| Crystal | Space group | System | Theory | Result |
|---|---|---|---|---|
| Zr<sub>4</sub>Pd<sub>3</sub>PtGe<sub>4</sub> | Pm, #6 | - | PBEsol | DOS within ~0.4 eV of E<sub>F</sub> 0.306 states/eV per atom; E<sub>mix</sub> (ref. ZrPtGe and ZrPdGe, both Pnma) -2.633 meV/atom |
| Cu3Au-type PdCu<sub>3</sub> | - | Au substituting for Cu (Au<sub>Cu</sub>), 3.7% Au | LDA | DOS within ~0.4 eV of E<sub>F</sub> 0.355 states/eV per atom |
| Ba<sub>5</sub>Sn<sub>2</sub>Bi | Fmmm, #69 | Pb substituting for Bi (Pb<sub>Bi</sub>), 1 in 4 | r2SCAN+rVV10+SOC | DOS within ~0.4 eV of E<sub>F</sub> 0.459 states/eV per atom |
| Sr<sub>5</sub>Pd<sub>2</sub>In | Fmmm, #69 | Ca substituting for Sr (Ca<sub>Sr</sub>) (3-fold site), 1 in 20 | PBEsol | DOS within ~0.4 eV of E<sub>F</sub> 0.573 states/eV per atom |